Simulation summary

compound	symmetry	method	net magnetic moment [μB/atom]
Mg-Eu-Tl compound MgEuTl	#62	PBE+U	2.43